a t-ZrO₂ (101) slab in vacuum (P42/nmc, 2 cation layers) (indexed with a = 3.6 Å, b = 3.6 Å, c = 5.2 Å, slab cell relaxed in plane, per-area values normalized to the as-cut area, no adsorbates) was studied in r²SCAN+rVV10 (remark: not checked against measurements), where its polymorph energy of the bulk from which the slab was cut, measured from the monoclinic (P21/c) bulk equals 60.9 meV per cation.

Within PBEsol on r²SCAN+rVV10 geometries, a free-standing HfO₂ slab (parent phase: polar orthorhombic Pca21, orientation: (001), cation layers: 6) (c as polar axis, F⁻ addition and O → F exchange on the (+) and (−) surfaces respectively, 2 each per 26 Å² cell, surface polarity as cut) (remark: not checked against measurements) is found to have a polymorph energy of the bulk from which the slab was cut, measured from the monoclinic (P21/c) bulk of 60.0 meV per cation.

a t-Hf₀.₅Zr₀.₅O₂ (101) slab in vacuum (P42/nmc, 3 cation layers) (top and bottom each with 4 replacement(s) of one O by 2 F per 45 Å² cell, alternating atomic layers of Hf and Zr, (hkl) in the 3.6 × 3.6 × 5.2 Å setting) was studied in PBEsol on r²SCAN+rVV10 geometries (remark: not checked against measurements), where its polymorph energy of the bulk from which the slab was cut, measured from the monoclinic (P21/c) bulk equals 106.6 meV per cation.